Computed values

LuSc$_{3}$O$_{6}$ (space group R3, No. 146), on the lattice of LaSc3O6 by PBEsol -> min. optical phonon freq. at Γ (imag. as negative) 146.2 cm^-1, mean high-frequency relative permittivity 4.718, isotropically averaged refractive index n(λ → ∞) 2.172, signed birefringence (n$_{ε}$ − n$_{ω}$) -0.087
Ra$_{3}$Sr$_{3}$S$_{5}$O (space group Cm, No. 8) by HSE06 (remark: doubtful: it includes the strain energy of another functional's geometry) -> RaSrS$_{2}$–RaSrO$_{2}$ mixing energy (R$\bar{3}$m endmembers as reference) 60.48 meV/atom
Ti$_{3}$VC$_{2}$P$_{2}$ (space group P3m1, No. 156) by r²SCAN+D3(BJ)+SOC -> formation energy per atom -1.12 eV atom⁻¹
RbBa$_{2}$TaO$_{5}$ (space group Immm, No. 71), -0.8% biaxial strain in the (010) plane by PBEsol -> calculated minimum direct band gap 3.492 eV
Mg$_{2}$ZnO$_{3}$ (space group P$\bar{6}$m2, No. 187) by r2SCAN -> unit-cell parameter a 3.475 Å, lattice parameter c 12.71 Å, calculated density 4.046 g/cm^3, mean nearest-neighbour (NN) spacing 2.007 Å, minimum first-shell distance around Mg 2.007 Å, longest Mg bond length in the first coordination shell 2.130 Å
PdTeO$_{3}$ (space group P2$_{1}$/m, No. 11), +1% biaxial strain in the (001) plane by r²SCAN+rVV10 -> min. optical phonon freq. at Γ (imag. as negative) 89.40 cm^-1
MgPb2Sn2S5 (space group Imm2), on the lattice of MgPb2Sn2Se5 by MACE-MPA-0 (machine-learned potential) (remark: doubtful: the cells may differ in a second way, such as a distortion that only some of them made, so their differences needn't come from the stated change; without LO-TO splitting) -> top zone-centre optical mode 264 cm^-1
MgGa2S3Se (space group P1) by SOGGA -> V/N 22.2 Å³/atom
CsLi$_{2}$Bi (space group Pmmn, No. 59) by HSE06 -> calculated energy gap 0.86 eV
LaCu (space group R$\bar{3}$m, No. 166) by rev-vdW-DF2 (remark: doubtful) -> mean Fermi speed 2.917 10⁵ m/s
CaCuPtSi$_{2}$ (space group I$\bar{4}$m2, No. 119) by PET-OMAD-S (machine-learned potential) -> min. optical phonon freq. at Γ (imag. as negative) 99.50 cm^-1
VPd2Ag (space group P4/mmm) by LDA -> min. optical phonon freq. at Γ (imag. as negative) 101.7 cm^-1
NbMn$_{4}$Pb (space group F$\bar{4}$3m, No. 216) by MACE-MPA-0 (machine-learned potential) -> min. optical phonon freq. at Γ (imag. as negative) 76.49 cm^-1
CsKAgSb (space group P2$_{1}$/m, No. 11), -1.2% biaxial strain in the (001) plane by DD-r²SCANH -> calculated minimum direct band gap 2.100 eV
MgPb$_{3}$SnS$_{5}$ (space group R3m, No. 160), -1.2% uniaxial strain along [0001] by r2SCAN -> unit-cell parameter a 4.097 Å, lattice parameter c 50.20 Å, calculated density 6.315 g/cm^3, mean nearest-neighbour (NN) spacing 2.864 Å, minimum first-shell distance around Pb 2.948 Å, longest Pb bond length in the first coordination shell 2.986 Å
InAlSe$_{2}$Te (space group Cm, No. 8), +0.8% biaxial strain in the (001) plane by r²SCAN+rVV10 -> DOS near E$_{F}$ (about ±0.2 eV) 0.037 states/eV per atom, total energy per atom referenced to zero strain 1.270 meV/atom, direction-averaged in-plane stress σ$_{ip}$ (positive for tension) 0.967 GPa
ZrIrGa$_{5}$ (space group P4/mmm, No. 123) by r²SCAN+SOC -> V/N 17.0 Å³/atom
MgZn5S4Se2 (space group P3m1), -2% biaxial strain in the (0001) plane by r2SCAN -> static relative permittivity 8.2
strontium hexafluoroplumbate(IV) (SrPbF$_{6}$) (space group R$\bar{3}$, No. 148) by SevenNet-l3i5 (machine-learned potential) -> Voigt–Reuss–Hill shear modulus 10.86 GPa, aggregate Young's modulus Y (VRH) 25.09 GPa, elastic constant C$_{11}$ 22.34 GPa, elastic constant C$_{12}$ -1.46 GPa, elastic constant C$_{13}$ 13.37 GPa, elastic constant C$_{33}$ 33.77 GPa
Ca2CuO3 (space group Immm), -3% uniaxial strain along [100] by PET-OMat-S (machine-learned potential) -> total energy per atom referenced to zero strain 6.059 meV/atom, uniaxial stress σ (positive in tension) -5.207 GPa
Sr2Mg2Ag2Si3Ge (space group C2) by r2SCAN -> ⟨d$_{NN}$⟩ (Ag site, 8-fold coordination) 2.901 Å
MnTlAl2 (space group I4/mmm) by LAK (remark: not the ground state) -> magnetization M 0.85 μB/atom
CdHfN$_{2}$ (space group I4$_{1}$/amd, No. 141), on the lattice of MgHfN2 by HSE06 -> calculated energy gap 1.54 eV
KCd$_{2}$InSe$_{4}$ (space group I$\bar{4}$2m, No. 121) by DSH -> calculated energy gap 2.00 eV
InSiTe$_{3}$ (space group P$\bar{3}$1m, No. 162), +1.6% biaxial strain in the (0001) plane by HSE03 -> calculated minimum direct band gap 1.160 eV
Na$_{2}$Li$_{2}$SnO$_{4}$ (space group C2/m, No. 12), +3% uniaxial strain along [100], other dimensions held by HSE06 -> calculated minimum direct band gap 3.744 eV
Ni$_{3}$SnN (space group Pm$\bar{3}$m, No. 221), -1.5% biaxial strain in the (111) plane by r2SCAN -> min. optical phonon freq. at Γ (imag. as negative) -62.48 cm^-1
CsAuMgTe$_{2}$ (space group Cmme, No. 67), -1.5% biaxial strain in the (010) plane by RS-DDH -> calculated energy gap 3.31 eV
Sn$_{2}$SiGe$_{3}$ (space group Imm2, No. 44) by HSE06 -> V/N 26.2 Å³/atom
Cs$_{2}$BaCl$_{4}$ (space group I4/mmm, No. 139) by r2SCAN -> formation energy per atom -2.48 eV atom⁻¹
LiHg$_{2}$TlSeS$_{3}$ (space group Cm, No. 8) by PET-MAD-S 1.6 (machine-learned potential) -> bulk modulus 42 GPa
TeAsI (space group P3m1, No. 156) by r²SCAN+D3(BJ) (remark: doubtful) -> Tr(κ$_{L}$)/3 at 300 K 2.886 W/m-K, κ$_{lat}$ ⊥ c at 300 K 3.961 W/m-K, c-axis phonon thermal conductivity κ$_{ph}$ at T = 300 K 0.734 W/m-K, isotropic average of the lattice thermal conductivity tensor at 300 K in the absence of isotopic disorder 2.895 W/m-K